Simulation summary

Compound & Space group & Case & Method & Result \\
\hline
NaBaTiNbO$_6$ & F$\bar{4}$3m & - & r²SCAN & lattice constant a 7.943 Å; density 5.263 g/cm³; mean distance to the nearest neighbour 2.145 Å \\
CdZn$_2$S$_2$Te & P3m1 & - & PET-OMat-S (machine-learned potential) & volume 25 Å³ per atom \\
Si$_3$C & P3m1 & at a pressure of 6 GPa & PBEsol & mean distance to the nearest neighbour 1.990 Å \\
In2GaPAs2 & P-4m2 & - & PET-MAD-S 1.6+D3(BJ) (machine-learned potential) & shear modulus (Hill average) 32.34 GPa; Young's modulus (Hill average) 82.92 GPa; elastic constant C11 111.8 GPa; elastic constant C12 27.37 GPa; elastic constant C13 49.35 GPa; elastic constant C33 94.94 GPa \\
Fe$_2$SnSi & P$\bar{6}$m2 & - & LDA & magnetic moment 0.5 μB per atom \\
ZrTaSi2 & P21/m & -1.6% uniaxial strain along [001] & PBEsol & density of states within about 0.2 eV of the Fermi level 0.456 states/eV per atom; energy relative to the unstrained cell 2.537 meV/atom; uniaxial stress, positive in tension -3.201 GPa \\
zinc-blende SiSn & - & - & LDA & energy relative to the I-4m2 structure -128.2 meV/atom \\
Li$_3$Ge & Fm$\bar{3}$m & - & r²SCAN & mean Fermi velocity 7.782 10⁵ m/s \\
β-BaZrP$_2$O$_8$ & - & - & PBEsol & formation energy -2.9 eV per atom \\
Ba3FeV2O9 & P63/mmc & - & r²SCAN & magnetic moment 0.3 μB per atom \\
VNbSe$_4$ & P2$_1$/c & magnetic ordering: ferromagnetic & PBEsol & volume 20 Å³ per atom \\
RuAsP & Pmn21 & - & PET-MAD-S 1.6+D3(BJ) (machine-learned potential) & shear modulus (Hill average) 123.9 GPa; Young's modulus (Hill average) 292.2 GPa; Poisson's ratio (Hill average) 0.179; longitudinal speed of sound in a polycrystal 6.545 km/s; transverse speed of sound in a polycrystal 4.093 km/s; elastic Debye temperature 538.5 K \\
InGa$_3$Se$_4$ & P3m1 & uniaxial strain ε = -1.2% along [11$\bar{2}$0] & HSE06+D3(BJ) & calculated band gap 1.5 eV \\
Sr$_2$ZrSnO$_6$ & Fm$\bar{3}$m & in the Ba$_2$ZrSnO$_6$ lattice & B3LYP & calculated smallest direct gap 5.910 eV \\
Pb$_5$S$_2$Se$_3$ & R$\bar{3}$m & - & PBE & formation energy -0.6 eV per atom \\
MnNb$_2$O$_6$ & P4$_2$/mnm & in the MgNb$_2$O$_6$ lattice & PBEsol & largest spin moment on one atom 4.201 μB \\